DFT-PBEsol run on SnAuCu (110) (F-43m), 6.4 Å film finished: surface energy per unit area = 0.91 J/m^2
OFR2 run on TaTi3C2As2 (P3m1), substitutional nitrogen on the carbon site (next to 6 Ti), 1 in 8 (remark: doubtful: it includes the strain energy of another functional's geometry) finished: ΔE_sub = -1.82 eV
HISS run on NiPt2Co, (100)-oriented slab, about 9 Å thick ({110} on the underlying tetragonal axes), with Ru for the outermost Pt finished: D(E) averaged from about 0.2 eV below to about 0.2 eV above EF = 0.251 states/eV per atom, degree of spin polarisation around EF = -32.60 %, maximum local spin moment = 2.459 μB
DFT-PBEsol run on HgPb2S2I2 (C2/m) finished: incompressibility = 22 GPa
DFT-r2SCAN run on Sr2Ca2Zn3 (R-3m), (10-11) surface, 8.9 Å film finished: ⟨dNN⟩ = 3.097 angstrom, slab thickness between the outermost nuclei = 7.593 angstrom, closest atom–atom distance = 2.981 angstrom
MACE-MPA-0 (machine-learned potential) run on Sc4SiPS2 (I-4m2) (remark: without LO-TO splitting) finished: top zone-centre optical mode = 347 1/cm
DFT (LDA) run on Al4Sb3P (P-43m), neutral Al interstitial, 32-atom cell (remark: doubtful) finished: total spin moment ms of the cell = 0.046 μB, maximum local spin moment = 0.001 μB
DFT (LDA) run on Pt4WMoSi6 (Pm) finished: calculated Eg = 0.00 eV